compound; case; theory; remark; quadrupole coupling constant C_Q(²⁷Al) [MHz]; local spin population from Voronoi analysis [electrons]
wurtzite AlN; V_Al–Si_Al pair, charge +1, spin 3/2, about C1 symmetry, nucleus: Al with 4 N at 1.86 to 1.92 Å, 4.6 Å from the atom with the most spin; PBEsol on HSE06 geometries; the ground state is unsure; -4.82; 0.000
sapphire (Al₂O₃); Ta_Al, charge -3, spin 1/2, about C1 symmetry, nucleus: Al with 6 O at 1.86 to 2.07 Å, 3.59 Å from the atom with the most spin; r²SCAN on HSE06 geometries; this charge is never the stable one; 4.38; 0.002